near-interface Si dangling bond with three O neighbours in SiO2/Si(110) (model 2), 3.5 Å into the amorphous SiO2 from interface 1, total charge 0, reaction: Si• + H2 → Si-H + H by HISS + transition-state theory with a kT/h prefactor (remark: one path at one site in one model; the same calculation in HSE06 missed its lab check) -> decadic logarithm of the forward rate constant in 1/s, corrected for zero-point energy, at 125 °C 6.2, decadic logarithm of the forward rate constant in 1/s, corrected for zero-point energy, at 400 °C 9.1, log10 k_−1 (k_−1 in s⁻¹, reverse step, ZPE-corrected) at 125 °C 9.2, log10 k_−1 (k_−1 in s⁻¹, reverse step, ZPE-corrected) at 400 °C 11.0
an O vacancy near the interface of amorphous Al2O3 on amorphous In3GaZn2O8, 1.4 Å into the amorphous Al2O3 from interface 2, total charge 0, reaction: the O vacancy + H2 → 2 H on its cations by HISS + transition-state theory with a kT/h prefactor (remark: one path at one site in one model; the reactants have a lower arrangement; not checked against measurements) -> decadic logarithm of the forward rate constant in 1/s, corrected for zero-point energy, at 125 °C 2.7, decadic logarithm of the forward rate constant in 1/s, corrected for zero-point energy, at 400 °C 7.1
a regular Si-N bond near the interface of nitrided SiO2 on the polar faces of 4H-SiC, 0.3 Å into the amorphous SiO2 from interface 1, the Si face, (0001), of 4H-SiC against nitrided SiO2, total charge 0, reaction: Si-N + H2 → Si-H + H-N by RPBE + transition-state theory with a kT/h prefactor (remark: one path at one site in one model; more than one step, with one saddle converged; not checked against measurements) -> decadic logarithm of the forward rate constant in 1/s, corrected for zero-point energy, at 125 °C -9.4, decadic logarithm of the forward rate constant in 1/s, corrected for zero-point energy, at 400 °C 0.0, log10 k_−1 (k_−1 in s⁻¹, reverse step, ZPE-corrected) at 125 °C 2.0, log10 k_−1 (k_−1 in s⁻¹, reverse step, ZPE-corrected) at 400 °C 6.7
O-vacancy defect near the interface of an amorphous SiO2 film on amorphous InGaZnO4, 6.4 Å into the amorphous InGaZnO4 from interface 1, total charge +2, reaction: H in the O vacancy + H on a nearby anion → the vacancy + H2 by HSE06 + transition-state theory with a kT/h prefactor (remark: one path at one site in one model; the reactants have a lower arrangement; not checked against measurements) -> decadic logarithm of the forward rate constant in 1/s, corrected for zero-point energy, at 125 °C 1.5, decadic logarithm of the forward rate constant in 1/s, corrected for zero-point energy, at 400 °C 6.4
Ge3≡Ge• dangling bond near the GeO2/Ge(001) interface, 0.9 Å into the Ge from interface 1, total charge 0, reaction: Ge-H + H′2 → Ge-H′ + HH′ by HISS + transition-state theory with a kT/h prefactor (remark: one path at one site in one model; not checked against measurements) -> decadic logarithm of the forward rate constant in 1/s, corrected for zero-point energy, at 125 °C -25.8, decadic logarithm of the forward rate constant in 1/s, corrected for zero-point energy, at 400 °C -9.8, log10 k_−1 (k_−1 in s⁻¹, reverse step, ZPE-corrected) at 125 °C -26.8, log10 k_−1 (k_−1 in s⁻¹, reverse step, ZPE-corrected) at 400 °C -10.3
near-interfacial Si DB (back bonds to 2 O and 1 Si) in the SiO2/Si0.75Ge0.25(110) structure with Si0.75Ge0.25 constrained in-plane to the Si lattice, 1.4 Å into the amorphous SiO2 from interface 1, total charge +1, reaction: Si-H + H in a bond of the channel → bare Si + H2 by r²SCAN + transition-state theory with a kT/h prefactor (remark: one path at one site in one model; the same calculation in HSE06 missed its lab check) -> decadic logarithm of the forward rate constant in 1/s, corrected for zero-point energy, at 125 °C -2.8, decadic logarithm of the forward rate constant in 1/s, corrected for zero-point energy, at 400 °C 3.8, log10 k_−1 (k_−1 in s⁻¹, reverse step, ZPE-corrected) at 125 °C -0.3, log10 k_−1 (k_−1 in s⁻¹, reverse step, ZPE-corrected) at 400 °C 5.3
O-vacancy defect near the interface of an amorphous Al2O3 film on amorphous InGaZnO4, 0.7 Å into the amorphous InGaZnO4 from interface 2, total charge +2, reaction: H in the O vacancy + H on a nearby anion → the vacancy + H2 by HSE06 + transition-state theory with a kT/h prefactor (remark: one path at one site in one model; may include a change elsewhere in the stack; not checked against measurements) -> decadic logarithm of the forward rate constant in 1/s, corrected for zero-point energy, at 125 °C -0.5, decadic logarithm of the forward rate constant in 1/s, corrected for zero-point energy, at 400 °C 5.2, log10 k_−1 (k_−1 in s⁻¹, reverse step, ZPE-corrected) at 125 °C 9.9, log10 k_−1 (k_−1 in s⁻¹, reverse step, ZPE-corrected) at 400 °C 11.4
regular Hf-O bond near the interface of HfO2/nitrided SiO2 on Si(001), 1.1 Å into the amorphous SiO2 from interface 2, the first interface of SiO2 with HfO2, total charge 0, reaction: Hf-O + H2 → Hf-H + H-O by RPBE + transition-state theory with a kT/h prefactor (remark: one path at one site in one model; the bonds that change differ from those named; an end point may not be fully relaxed; not checked against measurements) -> decadic logarithm of the forward rate constant in 1/s, corrected for zero-point energy, at 125 °C -21.4, decadic logarithm of the forward rate constant in 1/s, corrected for zero-point energy, at 400 °C -7.2, log10 k_−1 (k_−1 in s⁻¹, reverse step, ZPE-corrected) at 125 °C 5.0, log10 k_−1 (k_−1 in s⁻¹, reverse step, ZPE-corrected) at 400 °C 8.5
an N dangling bond (backed by three Ga) near the interface of SiO2 on the polar faces of GaN, 0.8 Å into the GaN from interface 2, the N face, (000-1), of GaN against SiO2, total charge 0, reaction: N-H → bare N + H on a nearby anion by r²SCAN + transition-state theory with a kT/h prefactor (remark: one path at one site in one model; not checked against measurements) -> decadic logarithm of the forward rate constant in 1/s, corrected for zero-point energy, at 125 °C -2.7, decadic logarithm of the forward rate constant in 1/s, corrected for zero-point energy, at 400 °C 3.9
vacant O site near the junction of Si4O5N2 with the (001) surface of Si, 0.8 Å into the amorphous Si4O5N2 from interface 1, total charge 0, reaction: among the atoms of Si-Si + H2, a step that breaks H-H and forms Si-H and Si-H by r²SCAN + transition-state theory with a kT/h prefactor (remark: one path at one site in one model; a more direct path may be much lower; not checked against measurements) -> decadic logarithm of the forward rate constant in 1/s, corrected for zero-point energy, at 125 °C 4.7, decadic logarithm of the forward rate constant in 1/s, corrected for zero-point energy, at 400 °C 8.3, log10 k_−1 (k_−1 in s⁻¹, reverse step, ZPE-corrected) at 125 °C -20.9, log10 k_−1 (k_−1 in s⁻¹, reverse step, ZPE-corrected) at 400 °C -6.8
twofold-coordinated N with a dangling bond (bonded to two Si) near the Si2N2O/Si(001) interface, 4.6 Å into the amorphous Si2N2O from interface 1, total charge 0, reaction: N-H + H′2 → N-H′ + HH′ by r²SCAN + transition-state theory with a kT/h prefactor (remark: one path at one site in one model; more than one step, with one saddle converged; not checked against measurements) -> decadic logarithm of the forward rate constant in 1/s, corrected for zero-point energy, at 125 °C -6.2, decadic logarithm of the forward rate constant in 1/s, corrected for zero-point energy, at 400 °C 1.9, log10 k_−1 (k_−1 in s⁻¹, reverse step, ZPE-corrected) at 125 °C -6.2, log10 k_−1 (k_−1 in s⁻¹, reverse step, ZPE-corrected) at 400 °C 1.8
O-vacancy defect near the interface of an amorphous La2O3 film on amorphous SiO2, 2.4 Å into the amorphous La2O3 from interface 1, total charge +1, reaction: H in the O vacancy → the vacancy + H on a nearby anion by HISS + transition-state theory with a kT/h prefactor (remark: one path at one site in one model; may include a change elsewhere in the stack; not checked against measurements) -> decadic logarithm of the forward rate constant in 1/s, corrected for zero-point energy, at 125 °C -21.5, decadic logarithm of the forward rate constant in 1/s, corrected for zero-point energy, at 400 °C -7.2, log10 k_−1 (k_−1 in s⁻¹, reverse step, ZPE-corrected) at 125 °C 2.3, log10 k_−1 (k_−1 in s⁻¹, reverse step, ZPE-corrected) at 400 °C 6.9
a Si dangling bond (backed by three Si) near the interface of HfO2 on Si(001), 0.7 Å into the Si from interface 2, the lower (001) face of Si against HfO2, total charge 0, reaction: Si• + H2O → Si-OH + H by r²SCAN + transition-state theory with a kT/h prefactor (remark: one path at one site in one model; the released atom ends up bonded, not free; an end point may not be fully relaxed; more than one step, with one saddle converged; not checked against measurements) -> decadic logarithm of the forward rate constant in 1/s, corrected for zero-point energy, at 125 °C 8.5, decadic logarithm of the forward rate constant in 1/s, corrected for zero-point energy, at 400 °C 10.5
an O vacancy near the interface of orthorhombic HfO2(100) on amorphous SiO2, 0.7 Å into the orthorhombic HfO2 from interface 1, total charge +1, reaction: H in the O vacancy → the vacancy + H on a nearby anion by HSE06 + transition-state theory with a kT/h prefactor (remark: one path at one site in one model; not checked against measurements) -> decadic logarithm of the forward rate constant in 1/s, corrected for zero-point energy, at 125 °C -26.7, decadic logarithm of the forward rate constant in 1/s, corrected for zero-point energy, at 400 °C -10.3, log10 k_−1 (k_−1 in s⁻¹, reverse step, ZPE-corrected) at 125 °C 9.1, log10 k_−1 (k_−1 in s⁻¹, reverse step, ZPE-corrected) at 400 °C 10.9
threefold-coordinated As with a dangling bond (bonded to one Al, one Ga and one In) near the interface of Al2O3 on As-terminated (001) In0.5Ga0.5As, 1.1 Å into the In0.5Ga0.5As from interface 1, the upper As-terminated (001) face of In0.5Ga0.5As against Al2O3, total charge +1, reaction: As-H + H on an anion → bare As + H2 by r²SCAN + transition-state theory with a kT/h prefactor (remark: one path at one site in one model; the bonds that change differ from those named; not checked against measurements) -> decadic logarithm of the forward rate constant in 1/s, corrected for zero-point energy, at 125 °C 2.8, decadic logarithm of the forward rate constant in 1/s, corrected for zero-point energy, at 400 °C 7.1, log10 k_−1 (k_−1 in s⁻¹, reverse step, ZPE-corrected) at 125 °C 4.0, log10 k_−1 (k_−1 in s⁻¹, reverse step, ZPE-corrected) at 400 °C 7.9
O-vacancy defect near the interface of an amorphous HfO2 film on amorphous InGaZn4O7, 0.2 Å into the amorphous HfO2 from interface 1, total charge 0, reaction: the O vacancy + H2 → 2 H on its cations by HSE06 + transition-state theory with a kT/h prefactor (remark: one path at one site in one model; more than one step, with one saddle converged; not checked against measurements) -> decadic logarithm of the forward rate constant in 1/s, corrected for zero-point energy, at 125 °C 7.7, decadic logarithm of the forward rate constant in 1/s, corrected for zero-point energy, at 400 °C 10.1, log10 k_−1 (k_−1 in s⁻¹, reverse step, ZPE-corrected) at 125 °C -12.7, log10 k_−1 (k_−1 in s⁻¹, reverse step, ZPE-corrected) at 400 °C -2.0
Si dangling bond with two Ge back bonds and one O back bond near the interface between a HfO2/SiO2 stack and Si0.75Ge0.25(001) strained to the Si lattice constant, 0.4 Å into the Si0.75Ge0.25 from interface 4, the lower (001) face of Si0.75Ge0.25 against SiO2, total charge 0, reaction: Si• + HCl → Si-Cl + H by RPBE + transition-state theory with a kT/h prefactor (remark: one path at one site in one model; the released atom ends up bonded, not free; not checked against measurements) -> decadic logarithm of the forward rate constant in 1/s, corrected for zero-point energy, at 125 °C 5.3, decadic logarithm of the forward rate constant in 1/s, corrected for zero-point energy, at 400 °C 8.7
regular In–O bond near the a-Al2O3/bixbyite In2O3(001) interface, 0.6 Å into the bixbyite In2O3 from interface 2, total charge 0, reaction: In-O + H2O → In-OH + H-O by r²SCAN+rVV10 + transition-state theory with a kT/h prefactor (remark: one path at one site in one model; the reactants have a lower arrangement; not checked against measurements) -> decadic logarithm of the forward rate constant in 1/s, corrected for zero-point energy, at 125 °C 6.3, decadic logarithm of the forward rate constant in 1/s, corrected for zero-point energy, at 400 °C 9.2
regular Zn-O bond near the a-Al2O3/a-InGa3Zn2O8 interface, 1.6 Å into the amorphous InGa3Zn2O8 from interface 1, total charge 0, reaction: Zn-O + H2O → Zn-OH + H-O by HISS + transition-state theory with a kT/h prefactor (remark: one path at one site in one model; the bonds that change differ from those named; not checked against measurements) -> decadic logarithm of the forward rate constant in 1/s, corrected for zero-point energy, at 125 °C 2.1, decadic logarithm of the forward rate constant in 1/s, corrected for zero-point energy, at 400 °C 6.8, log10 k_−1 (k_−1 in s⁻¹, reverse step, ZPE-corrected) at 125 °C 7.3, log10 k_−1 (k_−1 in s⁻¹, reverse step, ZPE-corrected) at 400 °C 9.8
O-vacancy defect near the interface of an amorphous HfO2 film on amorphous In2O3, 6.5 Å into the amorphous In2O3 from interface 2, total charge 0, reaction: the O vacancy + H2 → 2 H on its cations by RPBE + transition-state theory with a kT/h prefactor (remark: one path at one site in one model; not checked against measurements) -> decadic logarithm of the forward rate constant in 1/s, corrected for zero-point energy, at 125 °C 7.2, decadic logarithm of the forward rate constant in 1/s, corrected for zero-point energy, at 400 °C 9.8, log10 k_−1 (k_−1 in s⁻¹, reverse step, ZPE-corrected) at 125 °C 7.9, log10 k_−1 (k_−1 in s⁻¹, reverse step, ZPE-corrected) at 400 °C 10.2
near-interface N dangling bond with two Si back bonds for Si3N4 on polar-oriented Al0.25Ga0.75N, 3.3 Å into the amorphous Si3N4 from interface 1, the metal face, (0001), of Al0.25Ga0.75N against Si3N4, total charge 0, reaction: N-H + H′2 → N-H′ + HH′ by RPBE + transition-state theory with a kT/h prefactor (remark: one path at one site in one model; not checked against measurements) -> decadic logarithm of the forward rate constant in 1/s, corrected for zero-point energy, at 125 °C -7.6, decadic logarithm of the forward rate constant in 1/s, corrected for zero-point energy, at 400 °C 1.0, log10 k_−1 (k_−1 in s⁻¹, reverse step, ZPE-corrected) at 125 °C -7.5, log10 k_−1 (k_−1 in s⁻¹, reverse step, ZPE-corrected) at 400 °C 1.1
a Si dangling bond (backed by three C) near the interface of Al2O3 on 4H-SiC(0001), 0.8 Å into the 4H-SiC from interface 1, the Si face, (0001), of 4H-SiC against Al2O3, total charge 0, reaction: Si• + HF → Si-F + H by r²SCAN+rVV10 + transition-state theory with a kT/h prefactor (remark: one path at one site in one model; a route with other bond changes is lower; not checked against measurements) -> decadic logarithm of the forward rate constant in 1/s, corrected for zero-point energy, at 125 °C 3.4, decadic logarithm of the forward rate constant in 1/s, corrected for zero-point energy, at 400 °C 7.5, log10 k_−1 (k_−1 in s⁻¹, reverse step, ZPE-corrected) at 125 °C 3.2, log10 k_−1 (k_−1 in s⁻¹, reverse step, ZPE-corrected) at 400 °C 7.4
a Si dangling bond (backed by three O) near the interface of SiO2 on Si0.5Ge0.5(001) strained to Si, 3.6 Å into the amorphous SiO2 from interface 2, total charge 0, reaction: Si• + HCl → Si-Cl + H by HSE06 + transition-state theory with a kT/h prefactor (remark: one path at one site in one model; an end point may not be fully relaxed; not checked against measurements) -> decadic logarithm of the forward rate constant in 1/s, corrected for zero-point energy, at 125 °C 9.2, decadic logarithm of the forward rate constant in 1/s, corrected for zero-point energy, at 400 °C 10.9, log10 k_−1 (k_−1 in s⁻¹, reverse step, ZPE-corrected) at 125 °C 2.2, log10 k_−1 (k_−1 in s⁻¹, reverse step, ZPE-corrected) at 400 °C 6.8
an O vacancy near the interface of orthorhombic Hf0.5Zr0.5O2(100) on amorphous SiO2, 3.0 Å into the orthorhombic Hf0.5Zr0.5O2 from interface 1, total charge +1, reaction: H in the O vacancy → the vacancy + H on a nearby anion by HISS + transition-state theory with a kT/h prefactor (remark: one path at one site in one model; not checked against measurements) -> decadic logarithm of the forward rate constant in 1/s, corrected for zero-point energy, at 125 °C -27.2, decadic logarithm of the forward rate constant in 1/s, corrected for zero-point energy, at 400 °C -10.6, log10 k_−1 (k_−1 in s⁻¹, reverse step, ZPE-corrected) at 125 °C -2.1, log10 k_−1 (k_−1 in s⁻¹, reverse step, ZPE-corrected) at 400 °C 4.3